DFT (r2SCAN) predicts that Li3Ti4O9 (Pm) (without spin polarization) has a density of 3.56 g/cm³, a cohesive energy of 6.04 eV/atom and a states at Fermi level of 0.264 per eV per atom.
DFT (r2SCAN) predicts that MgBeH4 (Cmcm) has a density of 1.16 g/cm³, an energy above competing phases of 12 meV/atom and a cohesive energy of 2.64 eV/atom.
DFT (r2SCAN) gives LiMg2PS (P3m1) a density of 1.99 g/cm³ and an energy above competing phases of 104 meV/atom.
DFT (r2SCAN) predicts that Na2CdGeO4 (I-42m) has a density of 4.27 g/cm³, an energy above competing phases of 36 meV/atom and a cohesive energy of 4.05 eV/atom.
DFT (r2SCAN) gives Th2SbTe (Fm-3m) a density of 10.28 g/cm³, an energy above competing phases of 52 meV/atom, a cohesive energy of 5.29 eV/atom and a states at Fermi level of 0.62 per eV per atom.
DFT (r2SCAN) predicts that Rb2InPaO5 (Ima2) has a density of 6.08 g/cm³ and a cohesive energy of 5.27 eV/atom.
DFT (PBE) gives Ag2MnHfSe4 (I-42m) a density of 5.83 g/cm³, an energy above competing phases of 138 meV/atom and a cohesive energy of 3.78 eV/atom.
DFT (PBEsol) gives Pb3Mo2F12 (P-6) a density of 5.53 g/cm³.